DFT results

r²SCAN+rVV10 gives rock-salt YSb (Fm-3m) an electron occupation of the 4d subshell per yttrium atom of 2.0, an electron occupation of the 5s subshell per antimony atom of 1.5, a barycentre of the filled part of the Sb 5s band referenced to the Fermi energy of -9.11 eV, an electron occupation of the 5p subshell per antimony atom of 3.9 and a barycentre of the filled part of the Sb 5p band referenced to the Fermi energy of -2.26 eV.

r2SCAN predicts that La2Pd3Zn4Sn intermetallic (P-4m2) has an electron occupation of the 5d subshell per lanthanum atom of 2.3, a barycentre of the filled part of the La 5d band referenced to the Fermi energy of -2.37 eV, an electron occupation of the 4f subshell per lanthanum atom of 0.2, a barycentre of the filled part of the La 4f band referenced to the Fermi energy of -1.75 eV, an electron occupation of the 4d subshell per palladium atom of 9.5 and a barycentre of the filled part of the Pd 4d band referenced to the Fermi energy of -3.21 eV.

r²SCAN+rVV10 predicts that C19H11F3FeO4 (P-1) has an electron occupation of the 3d subshell per iron atom of 6.8, a centroid of the occupied Fe 3d PDOS (E_VBM = 0) of -2.17 eV, an electron occupation of the 1s subshell per hydrogen atom of 0.7, a centroid of the occupied H 1s PDOS (E_VBM = 0) of -6.00 eV, an electron occupation of the 2p subshell per carbon atom of 2.6 and a centroid of the occupied C 2p PDOS (E_VBM = 0) of -5.21 eV.

r2SCAN predicts that Zr4RhPt (I422) has an electron occupation of the 4d subshell per zirconium atom of 3.0, a barycentre of the filled part of the Zr 4d band referenced to the Fermi energy of -1.63 eV, an electron occupation of the 4d subshell per rhodium atom of 8.3, a barycentre of the filled part of the Rh 4d band referenced to the Fermi energy of -2.96 eV, an electron occupation of the 5d subshell per platinum atom of 8.8 and a barycentre of the filled part of the Pt 5d band referenced to the Fermi energy of -4.30 eV.

r2SCAN predicts that Hf4GeAs3 (P-3m1) has an electron occupation of the 4s subshell per arsenic atom of 1.5, a barycentre of the filled part of the As 4s band referenced to the Fermi energy of -11.89 eV, an electron occupation of the 4p subshell per arsenic atom of 3.8 and a barycentre of the filled part of the As 4p band referenced to the Fermi energy of -3.92 eV.

r2SCAN predicts that MgTiCu4Al2 intermetallic (P4/mmm) has an electron occupation of the 3d subshell per titanium atom of 3.1, a barycentre of the filled part of the Ti 3d band referenced to the Fermi energy of -2.09 eV, an electron occupation of the 3d subshell per copper atom of 9.7, a barycentre of the filled part of the Cu 3d band referenced to the Fermi energy of -3.80 eV, an electron occupation of the 3p subshell per aluminum atom of 3.1 and a barycentre of the filled part of the Al 3p band referenced to the Fermi energy of -3.47 eV.

r2SCAN predicts that Sc5Sn2Si2 (scandium tin silicide) (Cmce) has an electron occupation of the 3p subshell per silicon atom of 3.3 and a barycentre of the filled part of the Si 3p band referenced to the Fermi energy of -2.57 eV.

r2SCAN gives Zr4GeP2 (Cmcm) an electron occupation of the 4d subshell per zirconium atom of 3.1, a barycentre of the filled part of the Zr 4d band referenced to the Fermi energy of -2.50 eV, an electron occupation of the 4s subshell per germanium atom of 1.4, a barycentre of the filled part of the Ge 4s band referenced to the Fermi energy of -8.87 eV, an electron occupation of the 4p subshell per germanium atom of 3.1 and a barycentre of the filled part of the Ge 4p band referenced to the Fermi energy of -2.67 eV.

r²SCAN+rVV10 gives Zr2VTe4 (zirconium vanadium telluride) (C2/m) an electron occupation of the 4d subshell per zirconium atom of 3.1, a barycentre of the filled part of the Zr 4d band referenced to the Fermi energy of -2.69 eV, an electron occupation of the 3d subshell per vanadium atom of 3.9, a barycentre of the filled part of the V 3d band referenced to the Fermi energy of -1.82 eV, an electron occupation of the 5s subshell per tellurium atom of 1.7 and a barycentre of the filled part of the Te 5s band referenced to the Fermi energy of -11.92 eV.

r2SCAN gives Sc4AsP2 (Cmcm) an electron occupation of the 3d subshell per scandium atom of 1.9, a barycentre of the filled part of the Sc 3d band referenced to the Fermi energy of -2.40 eV, an electron occupation of the 4s subshell per arsenic atom of 1.6, a barycentre of the filled part of the As 4s band referenced to the Fermi energy of -11.28 eV, an electron occupation of the 4p subshell per arsenic atom of 4.1 and a barycentre of the filled part of the As 4p band referenced to the Fermi energy of -3.23 eV.

r²SCAN+rVV10 predicts that NaUI4 (sodium uranium iodide) (C2/m) has an electron occupation of the 6d subshell per uranium atom of 1.9, an electron occupation of the 5f subshell per uranium atom of 3.3, a centroid of the occupied U 5f PDOS (E_VBM = 0) of -0.20 eV, an electron occupation of the 5p subshell per iodine atom of 5.3 and a centroid of the occupied I 5p PDOS (E_VBM = 0) of -3.12 eV.

r2SCAN predicts that Sc5Co2Pt intermetallic (I4/mcm) has an electron occupation of the 3d subshell per scandium atom of 1.8, a barycentre of the filled part of the Sc 3d band referenced to the Fermi energy of -1.82 eV, an electron occupation of the 3d subshell per cobalt atom of 8.0, a barycentre of the filled part of the Co 3d band referenced to the Fermi energy of -1.88 eV, an electron occupation of the 5d subshell per platinum atom of 9.0 and a barycentre of the filled part of the Pt 5d band referenced to the Fermi energy of -3.91 eV.

r2SCAN predicts that EuCoSiN (P4/nmm) has an electron occupation of the 5d subshell per europium atom of 1.4, a barycentre of the filled part of the Eu 5d band referenced to the Fermi energy of -3.37 eV, an electron occupation of the 4f subshell per europium atom of 6.6, a barycentre of the filled part of the Eu 4f band referenced to the Fermi energy of -0.44 eV, an electron occupation of the 3d subshell per cobalt atom of 8.0 and a barycentre of the filled part of the Co 3d band referenced to the Fermi energy of -1.88 eV.

r2SCAN predicts that Cs3Ga2F9 (P63/mmc) has an electron occupation of the 5p subshell per cesium atom of 5.9, a centroid of the occupied Cs 5p PDOS (E_VBM = 0) of -3.96 eV, an electron occupation of the 4s subshell per gallium atom of 0.4, a centroid of the occupied Ga 4s PDOS (E_VBM = 0) of -4.43 eV, an electron occupation of the 4p subshell per gallium atom of 0.6 and a centroid of the occupied Ga 4p PDOS (E_VBM = 0) of -2.63 eV.

r2SCAN predicts that La2Ni4InP3 (lanthanum nickel indium phosphide) (P-4m2) has an electron occupation of the 5d subshell per lanthanum atom of 2.3, a barycentre of the filled part of the La 5d band referenced to the Fermi energy of -3.03 eV, an electron occupation of the 4f subshell per lanthanum atom of 0.2, a barycentre of the filled part of the La 4f band referenced to the Fermi energy of -1.99 eV, an electron occupation of the 3d subshell per nickel atom of 8.9 and a barycentre of the filled part of the Ni 3d band referenced to the Fermi energy of -1.96 eV.

r²SCAN+U gives Tl4PuO5 (thallium plutonium oxide) (I4/m) an electron occupation of the 6s subshell per thallium atom of 1.7, a centroid of the occupied Tl 6s PDOS (E_VBM = 0) of -3.87 eV, an electron occupation of the 6p subshell per thallium atom of 0.7, a centroid of the occupied Tl 6p PDOS (E_VBM = 0) of -3.36 eV, an electron occupation of the 6d subshell per plutonium atom of 1.7 and a centroid of the occupied Pu 6d PDOS (E_VBM = 0) of -4.41 eV.

r2SCAN gives Sr8GaRh3O16 (I-42m) an electron occupation of the 4s subshell per gallium atom of 0.5, a barycentre of the filled part of the Ga 4s band referenced to the Fermi energy of -6.85 eV, an electron occupation of the 4p subshell per gallium atom of 0.7, a barycentre of the filled part of the Ga 4p band referenced to the Fermi energy of -4.53 eV, an electron occupation of the 4d subshell per rhodium atom of 6.9 and a barycentre of the filled part of the Rh 4d band referenced to the Fermi energy of -3.80 eV.

r²SCAN+rVV10 predicts that CrSe3 (chromium selenide) (P2_1/m) has an electron occupation of the 3d subshell per chromium atom of 4.9, a centroid of the occupied Cr 3d PDOS (E_VBM = 0) of -2.69 eV, an electron occupation of the 4p subshell per selenium atom of 4.3 and a centroid of the occupied Se 4p PDOS (E_VBM = 0) of -3.66 eV.

r2SCAN predicts that SrLa2Pt9 (R-3m) has an electron occupation of the 5d subshell per lanthanum atom of 2.1, a barycentre of the filled part of the La 5d band referenced to the Fermi energy of -3.49 eV, an electron occupation of the 4f subshell per lanthanum atom of 0.2, a barycentre of the filled part of the La 4f band referenced to the Fermi energy of -2.59 eV, an electron occupation of the 5d subshell per platinum atom of 9.0 and a barycentre of the filled part of the Pt 5d band referenced to the Fermi energy of -3.35 eV.

r²SCAN+rVV10 predicts that AuInSe2 (gold indium selenide) (P-42_1m) has an electron occupation of the 5d subshell per gold atom of 9.6, a centroid of the occupied Au 5d PDOS (E_VBM = 0) of -2.69 eV, an electron occupation of the 5s subshell per indium atom of 1.1, a centroid of the occupied In 5s PDOS (E_VBM = 0) of -5.52 eV, an electron occupation of the 5p subshell per indium atom of 1.6 and an electron occupation of the 4p subshell per selenium atom of 4.5.

r2SCAN gives MgCo4In6 intermetallic (I-42m) an electron occupation of the 3d subshell per cobalt atom of 7.8, a barycentre of the filled part of the Co 3d band referenced to the Fermi energy of -2.47 eV, an electron occupation of the 5s subshell per indium atom of 1.3, a barycentre of the filled part of the In 5s band referenced to the Fermi energy of -5.50 eV, an electron occupation of the 5p subshell per indium atom of 2.2 and a barycentre of the filled part of the In 5p band referenced to the Fermi energy of -3.24 eV.

r2SCAN gives YIrGa2 intermetallic (Cmcm) an electron occupation of the 4p subshell per gallium atom of 2.2 and a barycentre of the filled part of the Ga 4p band referenced to the Fermi energy of -3.14 eV.

r2SCAN gives ZrTi2Ir3 intermetallic (P4/mmm) an electron occupation of the 4d subshell per zirconium atom of 3.1, a barycentre of the filled part of the Zr 4d band referenced to the Fermi energy of -2.56 eV, an electron occupation of the 3d subshell per titanium atom of 2.8, a barycentre of the filled part of the Ti 3d band referenced to the Fermi energy of -3.42 eV, an electron occupation of the 5d subshell per iridium atom of 7.9 and a barycentre of the filled part of the Ir 5d band referenced to the Fermi energy of -3.80 eV.

r2SCAN predicts that Sc2PdGa2 intermetallic (P4/mbm) has an electron occupation of the 3d subshell per scandium atom of 1.8, a barycentre of the filled part of the Sc 3d band referenced to the Fermi energy of -1.64 eV, an electron occupation of the 4d subshell per palladium atom of 9.2, a barycentre of the filled part of the Pd 4d band referenced to the Fermi energy of -3.26 eV, an electron occupation of the 4s subshell per gallium atom of 1.2 and a barycentre of the filled part of the Ga 4s band referenced to the Fermi energy of -6.63 eV.